First-principles data

HSE06 hybrid DFT gives B3N2Sb in P63/mmc a calculated band-gap energy of 0.32 eV.